Relaxed structures from a DFT study of a free-standing (101) film of 6 cation layers cut from tetragonal (P42/nmc) Hf0.5Zr0.5O2; indexed on a 3.6 × 3.6 × 5.2 Å cell, Hf and Zr in alternate planes, bare, doped with 2 In for Hf and 1 O vacancy per 45 Å² cell

They can include metastable forms, forms that only their symmetry keeps from distorting, and reference structures, such as a clean host or a free molecule. Many lattices were held, and may come from another functional. Learned potentials proposed many of the starting structures, and made any amorphous part.

A film (10 Hf, 2 In, 47 O and 12 Zr atoms), relaxed in r2SCAN+rVV10:
71
Lattice="7.1594 0 0 3.5797 6.2971 0 0 0 30.7" pbc="T T F"
O 10.219 5.997 6.983
O 3.546 0.266 7.065
O 5.556 3.514 7.203
O 8.924 3.493 7.598
Zr 5.485 1.106 7.844
Hf 3.794 4.379 7.947
Hf 7.149 4.633 7.993
Zr 2.087 1.438 8.165
O 3.853 2.322 8.73
O 5.347 5.707 8.665
O 7.203 1.648 8.785
O 8.473 5.9 9.122
O 6.713 3.997 9.892
O 3.541 4.541 9.959
O 2.073 1.453 10.269
Zr 5.47 5.537 10.834
O 5.385 1.584 10.899
Hf 7.367 2.325 10.897
Hf 3.673 2.662 10.996
Zr 9.153 5.74 11.091
O 0.27 0.29 11.644
O 8.94 3.703 11.591
O 7.176 5.91 11.788
O 4.881 3.979 12.06
O 3.12 1.996 12.871
O 7.123 2.541 12.935
O 9.213 5.768 13.267
Zr 9.031 3.546 13.792
Hf 3.783 0.341 13.898
O 5.365 5.903 13.865
Hf 7.228 0.67 13.984
Zr 5.563 3.762 14.05
O 5.347 1.734 14.571
O 7.407 4.593 14.614
O 3.585 3.929 14.751
O 1.285 1.999 15.05
O 6.686 0.02 15.857
O 3.527 0.55 15.917
O 5.617 3.793 16.235
Zr 5.441 1.585 16.755
O 8.935 3.933 16.83
Hf 3.765 4.646 16.861
Hf 7.212 4.978 16.966
Zr 1.946 1.795 17.052
O 5.321 6.045 17.548
O 3.815 2.607 17.585
O 7.133 1.959 17.748
O 4.839 0.04 18.017
O 6.729 4.349 18.855
O 3.501 4.83 18.898
O 2.013 1.871 19.24
Zr 5.419 5.873 19.709
O 5.333 1.963 19.869
Hf 7.32 2.65 19.956
Hf 3.627 3.025 19.976
Zr 9.075 6.125 19.975
O 7.356 0.573 20.467
O 8.838 4.103 20.543
O 3.454 0.14 20.767
O 4.963 4.366 21
O 3.184 2.572 21.907
O 7.273 2.7 22.034
O 9.081 6.076 22.109
Zr 8.941 4.063 22.637
Zr 3.627 0.724 22.846
In 5.373 3.804 23.026
In 7.069 0.749 23.091
O 7.162 4.933 23.429
O 1.839 0.965 23.643
O 3.529 4.739 23.566
O 5.207 1.794 23.717

A film (10 Hf, 2 In, 47 O and 12 Zr atoms), relaxed in r2SCAN+rVV10:
71
Lattice="7.1594 0 0 3.5797 6.2971 0 0 0 30.7" pbc="T T F"
O 4.064 6.037 6.977
O 3.576 0.309 7.057
O 8.724 3.557 7.194
O 5.357 3.535 7.59
Zr 1.637 1.148 7.837
Hf 3.326 4.421 7.94
Hf 7.133 4.675 7.985
Zr 5.034 1.481 8.158
O 3.267 2.365 8.722
O 8.933 5.75 8.657
O 7.078 1.69 8.777
O 5.811 5.944 9.115
O 7.57 4.039 9.884
O 3.582 4.585 9.951
O 5.048 1.497 10.262
Zr 8.811 5.58 10.827
O 1.737 1.628 10.891
Hf 6.914 2.368 10.889
Hf 3.447 2.707 10.989
Zr 5.128 5.786 11.082
O 6.851 0.335 11.637
O 5.342 3.748 11.582
O 7.107 5.954 11.782
O 9.403 4.024 12.054
O 4.004 2.042 12.864
O 7.16 2.586 12.927
O 5.07 5.815 13.258
Zr 5.252 3.596 13.778
Hf 3.339 0.387 13.891
O 8.919 5.95 13.865
Hf 7.058 0.717 13.978
Zr 8.719 3.806 14.049
O 1.778 1.78 14.568
O 6.875 4.639 14.607
O 3.542 3.978 14.743
O 5.837 2.047 15.038
O 0.447 0.07 15.853
O 3.588 0.599 15.912
O 8.666 3.837 16.228
Zr 1.687 1.623 16.767
O 5.349 3.983 16.83
Hf 3.355 4.697 16.849
Zr 5.173 1.847 17.028
Hf 7.071 5.027 16.962
O 8.966 6.102 17.512
O 3.316 2.66 17.577
O 7.144 2.012 17.741
O 2.295 0.08 18.032
O 7.6 4.401 18.839
O 3.594 4.896 18.887
O 5.104 1.879 19.225
Zr 8.877 5.954 19.669
O 1.807 2.014 19.853
Hf 6.971 2.702 19.919
Hf 3.522 3.09 19.945
Zr 5.234 6.15 20.023
O 6.937 0.617 20.491
O 5.444 4.103 20.461
O 3.698 0.197 20.775
O 9.303 4.437 20.997
O 3.772 2.676 21.933
O 7.128 2.77 22.006
O 5.255 6.125 22.144
In 5.426 4.008 22.7
Zr 3.53 0.763 22.845
Zr 9.042 3.815 22.941
In 7.235 0.775 23.036
O 7.39 4.991 23.411
O 5.33 1.171 23.573
O 3.505 4.82 23.598
O 1.957 1.892 23.723

A film (10 Hf, 2 In, 47 O and 12 Zr atoms), relaxed in r2SCAN+rVV10:
71
Lattice="7.1594 0 0 3.5797 6.2971 0 0 0 31.5" pbc="T T F"
O 7.732 1.817 6.991
O 3.74 1.028 7.404
O 5.88 4.317 7.46
O 9.212 4.096 7.764
Zr 5.988 2.156 7.901
Hf 7.605 5.476 8.124
O 6.032 0.148 8.326
Zr 2.094 2.064 8.279
Hf 3.934 4.953 8.379
O 1.787 0.018 8.986
O 4.182 3.034 9.002
O 7.291 2.693 9.339
O 7.666 5.645 10.085
O 2.303 1.99 10.539
O 3.562 5.052 10.453
Zr 5.686 6.132 11.036
O 5.421 1.721 11.117
Hf 3.92 3.105 11.18
Hf 7.332 2.701 11.347
O 5.84 4.156 11.415
Zr 9.137 6.058 11.538
O 0.465 0.74 12.049
O 8.8 3.973 12.061
O 3.578 0.285 12.429
O 3.918 3.329 13.195
O 6.989 2.755 13.596
O 9.367 5.935 13.636
Zr 9.098 3.785 14.128
O 5.238 5.696 14.205
Hf 7.343 0.84 14.317
Hf 3.574 0.365 14.44
O 2.099 1.816 14.52
Zr 5.378 3.729 14.625
O 5.081 1.609 15.138
O 7.487 4.743 15.168
O 3.393 4.209 15.555
O 7.346 0.988 16.309
O 3.238 0.445 16.699
O 5.638 3.592 16.726
Zr 5.335 1.46 17.215
O 8.63 3.369 17.359
Hf 7.161 4.824 17.435
Hf 3.393 4.337 17.558
O 9.081 5.79 17.625
Zr 1.639 1.402 17.751
O 4.932 5.561 18.241
O 3.743 2.416 18.286
O 6.788 1.852 18.646
O 7.176 5.009 19.443
O 1.906 1.25 19.843
O 3.07 4.419 19.801
Zr 5.185 5.427 20.333
O 4.853 1.05 20.542
Hf 6.787 1.988 20.637
Hf 3.392 2.52 20.58
O 5.324 3.461 20.751
Zr 8.652 5.377 20.884
O 7.153 0.057 21.343
O 8.336 3.24 21.258
O 6.572 5.813 21.886
O 3.329 2.757 22.597
O 6.639 2.123 22.809
O 8.885 5.156 22.959
Zr 8.46 3.065 23.335
In 6.847 0.148 23.661
In 5.032 2.994 23.868
Zr 6.768 6.02 23.859
O 4.715 5.013 24.135
O 1.682 1.223 24.155
O 4.809 0.97 24.483
O 7.104 4.095 24.509

A film (10 Hf, 2 In, 47 O and 12 Zr atoms), relaxed in r2SCAN+rVV10:
71
Lattice="7.1594 0 0 3.5797 6.2971 0 0 0 30.4" pbc="T T F"
O 3.651 0.198 6.996
O 7.233 0.199 6.997
O 5.434 3.692 7.186
O 9.013 3.691 7.188
Hf 3.645 4.611 7.825
Hf 7.225 4.612 7.822
Zr 1.845 1.374 7.906
Zr 5.426 1.374 7.906
O 3.641 2.282 8.486
O 7.219 2.282 8.489
O 5.437 5.792 8.732
O 9.018 5.794 8.73
O 3.646 4.401 9.89
O 7.228 4.403 9.887
O 1.851 1.636 10.135
O 5.431 1.635 10.138
Hf 3.641 2.517 10.731
Hf 7.221 2.521 10.729
Zr 5.434 5.635 10.787
Zr 9.009 5.637 10.786
O 3.64 0.224 11.369
O 7.223 0.223 11.368
O 5.441 3.738 11.623
O 9.013 3.737 11.62
O 3.643 2.326 12.809
O 7.235 2.323 12.814
O 5.432 5.888 13.122
O 9.01 5.885 13.108
Hf 3.645 0.46 13.703
Hf 7.217 0.458 13.675
Zr 5.428 3.601 13.71
Zr 9.01 3.589 13.698
O 7.225 4.447 14.303
O 3.633 4.456 14.306
O 1.882 1.713 14.585
O 5.422 1.712 14.556
O 7.193 0.294 15.727
O 3.701 0.259 15.76
O 5.416 3.844 16.046
O 9.019 3.852 16.096
Zr 5.435 1.533 16.612
Hf 3.64 4.747 16.639
Zr 1.843 1.607 16.656
Hf 7.202 4.691 16.669
O 7.196 2.433 17.226
O 3.665 2.36 17.331
O 5.407 5.997 17.425
O 9.091 5.981 17.567
O 3.834 4.503 18.696
O 7.087 4.617 18.727
O 1.858 1.719 19.031
O 5.408 1.772 19.331
Zr 5.415 5.804 19.475
Zr 3.599 2.71 19.65
In 7.249 2.729 19.691
In 8.978 5.931 19.668
O 9.081 3.966 20.409
O 0.251 0.227 20.617
O 3.424 0.296 20.6
O 5.356 4.084 20.756
O 3.464 2.568 21.865
O 7.368 2.587 21.901
O 8.985 5.883 22.035
Zr 9.01 3.913 22.407
Hf 3.679 0.607 22.6
Hf 7.145 0.61 22.587
Zr 5.417 3.651 22.674
O 3.759 4.788 23.231
O 7.049 4.806 23.221
O 1.831 0.866 23.33
O 5.405 1.664 23.404

A film (10 Hf, 2 In, 47 O and 12 Zr atoms), relaxed in r2SCAN+rVV10:
71
Lattice="7.1594 0 0 3.5797 6.2971 0 0 0 30.4" pbc="T T F"
O 3.564 0.248 6.995
O 7.121 0.248 6.991
O 5.364 3.746 7.183
O 8.94 3.739 7.185
Hf 3.572 4.662 7.823
Hf 7.15 4.662 7.818
Zr 1.8 1.434 7.906
Zr 5.38 1.416 7.901
O 3.578 2.335 8.481
O 7.158 2.329 8.489
O 5.347 5.849 8.725
O 8.934 5.839 8.733
O 3.57 4.45 9.889
O 7.14 4.454 9.882
O 1.789 1.688 10.137
O 5.365 1.686 10.134
Hf 3.58 2.568 10.73
Hf 7.156 2.571 10.729
Zr 5.367 5.687 10.781
Zr 8.941 5.687 10.787
O 3.575 0.273 11.37
O 7.153 0.276 11.364
O 5.362 3.789 11.619
O 8.928 3.791 11.622
O 3.572 2.378 12.806
O 7.138 2.374 12.815
O 5.363 5.938 13.107
O 8.944 5.942 13.123
Hf 3.57 0.513 13.704
Hf 7.159 0.51 13.676
Zr 5.364 3.643 13.697
Zr 8.947 3.655 13.71
O 3.582 4.508 14.308
O 7.149 4.5 14.301
O 1.793 1.766 14.556
O 5.328 1.768 14.587
O 7.181 0.348 15.726
O 3.509 0.311 15.762
O 8.957 3.9 16.047
O 5.356 3.909 16.101
Zr 1.78 1.587 16.612
Hf 3.574 4.802 16.643
Zr 5.371 1.664 16.659
Hf 7.173 4.745 16.671
O 7.178 2.488 17.229
O 3.548 2.415 17.332
O 8.966 6.053 17.427
O 5.275 6.039 17.573
O 3.376 4.557 18.7
O 7.284 4.675 18.729
O 5.356 1.778 19.033
O 1.805 1.831 19.34
Zr 8.957 5.862 19.479
Zr 3.615 2.765 19.655
In 7.124 2.789 19.697
In 5.393 5.99 19.674
O 5.291 4.024 20.414
O 6.958 0.284 20.623
O 3.789 0.356 20.604
O 9.01 4.145 20.763
O 3.747 2.628 21.87
O 7.001 2.646 21.907
O 5.385 5.943 22.038
Zr 5.36 3.974 22.412
Hf 3.532 0.667 22.604
Hf 7.224 0.669 22.593
Zr 8.953 3.71 22.68
O 3.452 4.847 23.236
O 7.319 4.865 23.226
O 5.379 0.923 23.337
O 1.805 1.723 23.409

A film (10 Hf, 2 In, 47 O and 12 Zr atoms), relaxed in r2SCAN+rVV10:
71
Lattice="7.1594 0 0 3.5797 6.2971 0 0 0 30.7" pbc="T T F"
O 7.655 6.005 7.023
O 7.167 0.279 7.104
O 5.154 3.525 7.239
O 8.947 3.504 7.642
Zr 5.227 1.117 7.881
Hf 6.915 4.389 7.985
Hf 3.564 4.644 8.034
Zr 1.465 1.448 8.208
O 5.364 5.718 8.704
O 3.51 1.656 8.825
O 6.855 2.334 8.771
O 9.402 5.914 9.161
O 4.004 4.005 9.931
O 7.17 4.554 9.997
O 1.478 1.464 10.309
O 5.328 1.595 10.945
Hf 3.345 2.337 10.939
Zr 5.243 5.547 10.876
Hf 7.037 2.676 11.032
Zr 8.714 5.752 11.126
O 8.931 3.717 11.624
O 3.282 0.304 11.682
O 3.534 5.918 11.824
O 5.837 3.991 12.103
O 7.601 2.009 12.906
O 3.59 2.558 12.973
O 8.656 5.777 13.302
Zr 8.838 3.564 13.824
Hf 6.927 0.354 13.918
O 5.346 5.918 13.897
Hf 3.484 0.683 14.024
Zr 5.156 3.777 14.1
O 5.368 1.743 14.602
O 3.302 4.608 14.66
O 7.132 3.943 14.79
O 2.281 2.023 15.088
O 4.015 0.034 15.9
O 7.196 0.566 15.929
O 5.098 3.809 16.283
Zr 5.283 1.587 16.789
O 8.945 3.948 16.9
Hf 6.952 4.657 16.935
Hf 3.497 5.014 16.97
Zr 1.611 1.807 17.074
O 6.919 2.606 17.562
O 5.384 6.064 17.574
O 3.598 1.98 17.816
O 5.892 0.059 18.022
O 3.965 4.41 18.9
O 7.122 4.864 18.984
O 1.591 1.812 19.279
Zr 5.307 5.905 19.73
Zr 3.45 2.696 19.934
O 5.319 1.903 20.005
In 7.103 2.965 20.032
In 8.859 6.073 19.996
O 9.051 4.061 20.656
O 0.211 0.222 20.932
O 3.259 0.502 20.86
O 5.476 4.307 21.095
O 3.412 2.717 22.177
O 7.361 2.689 22.217
O 8.885 6.004 22.265
Zr 8.961 4.041 22.69
Hf 3.607 0.745 22.878
Hf 7.087 0.711 22.86
Zr 5.378 3.784 22.982
O 3.683 4.914 23.519
O 7.016 4.921 23.54
O 1.771 0.95 23.621
O 5.35 1.774 23.677

A film (10 Hf, 2 In, 47 O and 12 Zr atoms), relaxed in r2SCAN+rVV10:
71
Lattice="7.1594 0 0 3.5797 6.2971 0 0 0 30.5" pbc="T T F"
O 3.538 0.302 6.993
O 7.125 0.307 6.985
O 5.349 3.799 7.182
O 8.929 3.803 7.177
Hf 3.556 4.72 7.816
Hf 7.139 4.715 7.818
Zr 1.781 1.473 7.897
Zr 5.367 1.482 7.898
O 3.563 2.391 8.474
O 7.145 2.39 8.48
O 5.332 5.899 8.73
O 8.925 5.901 8.724
O 3.542 4.508 9.884
O 7.141 4.512 9.88
O 1.774 1.742 10.133
O 5.353 1.738 10.122
Hf 3.567 2.625 10.702
Hf 7.141 2.626 10.732
Zr 8.932 5.738 10.78
Zr 5.352 5.751 10.79
O 3.567 0.335 11.373
O 7.138 0.323 11.369
O 5.358 3.844 11.593
O 8.902 3.842 11.631
O 7.078 2.418 12.806
O 3.599 2.456 12.775
O 5.367 5.968 13.104
O 8.92 5.981 13.15
Hf 3.561 0.617 13.669
Hf 7.159 0.555 13.721
Zr 5.345 3.66 13.661
Zr 8.932 3.74 13.717
O 3.582 4.556 14.309
O 7.111 4.48 14.419
O 1.79 1.837 14.458
O 5.291 1.817 14.615
O 3.37 0.365 15.71
O 7.297 0.452 15.766
O 8.911 3.811 16.107
O 5.376 3.863 16.434
Zr 1.795 1.643 16.541
In 5.403 1.738 16.746
In 3.525 4.854 16.708
Zr 7.168 4.886 16.657
O 8.856 6.069 17.406
O 3.383 2.292 17.731
O 7.376 2.304 17.738
O 5.482 6.187 17.746
O 7.304 4.664 18.939
O 3.459 4.703 18.951
O 5.388 1.609 19.253
Zr 8.946 5.875 19.49
Hf 3.688 2.693 19.724
Hf 7.076 2.692 19.744
Zr 5.382 5.735 19.668
O 3.334 0.646 20.314
O 7.447 0.651 20.324
O 5.378 3.802 20.378
O 8.967 3.208 20.478
O 8.959 5.786 21.536
O 3.869 2.523 21.913
O 6.899 2.53 21.91
O 5.395 5.724 21.972
Hf 3.702 0.494 22.494
Hf 7.084 0.497 22.498
Zr 8.965 3.531 22.573
Zr 5.385 3.829 22.593
O 1.796 1.59 23.228
O 3.463 4.676 23.268
O 7.313 4.668 23.278
O 5.392 1.047 23.515

A film (10 Hf, 2 In, 47 O and 12 Zr atoms), relaxed in r2SCAN+rVV10:
71
Lattice="7.1594 0 0 3.5797 6.2971 0 0 0 30.8" pbc="T T F"
O 4.101 6.169 7.008
O 3.598 0.451 7.08
O 8.743 3.684 7.221
O 5.383 3.672 7.63
Zr 1.662 1.297 7.85
Hf 3.349 4.555 7.969
Hf 7.157 4.818 8.011
Zr 5.054 1.616 8.197
O 8.957 5.886 8.676
O 7.104 1.821 8.804
O 3.288 2.502 8.754
O 5.848 6.095 9.145
O 7.598 4.182 9.912
O 3.601 4.725 9.974
O 5.068 1.625 10.3
O 1.765 1.773 10.93
Hf 6.938 2.503 10.905
Zr 8.838 5.704 10.862
Hf 3.47 2.854 11.034
Zr 5.167 5.937 11.097
O 6.89 0.46 11.649
O 5.375 3.899 11.563
O 7.146 6.103 11.849
O 9.452 4.179 12.094
O 4.029 2.213 12.925
O 7.116 2.694 12.938
O 5.118 5.947 13.291
Zr 5.323 3.762 13.744
Hf 3.388 0.512 13.94
Zr 7.091 0.895 13.964
O 8.951 6.144 13.979
In 8.898 3.936 14.133
O 1.86 1.848 14.571
O 6.912 4.733 14.718
O 3.78 4.311 14.932
O 5.777 2.283 15.102
O 7.355 0.501 16.029
O 3.56 0.675 16.081
O 8.89 3.682 16.399
Zr 1.799 1.626 16.797
Hf 3.509 4.835 16.917
In 7.208 4.851 16.897
Zr 5.423 1.566 16.973
O 4.025 2.928 17.509
O 5.322 5.534 17.586
O 9.075 5.935 17.592
O 7.088 2.479 17.764
O 2.255 1.462 18.809
O 7.288 4.777 19.041
O 3.451 4.75 19.192
O 5.212 1.499 19.325
Hf 7.057 2.737 19.84
Hf 3.575 2.753 19.752
Zr 5.401 5.8 19.802
Zr 8.9 5.781 19.863
O 7.408 0.759 20.443
O 5.421 3.785 20.428
O 8.848 3.449 20.561
O 3.487 0.213 20.835
O 3.682 2.584 21.804
O 9.349 5.599 21.864
O 6.969 2.643 22.056
O 5.054 5.611 22.137
Hf 7.123 0.709 22.58
Zr 8.984 3.648 22.739
Zr 5.178 3.668 22.728
Hf 3.525 0.465 22.822
O 1.805 1.535 23.387
O 7.283 4.811 23.422
O 5.281 1.312 23.488
O 3.482 4.122 23.792
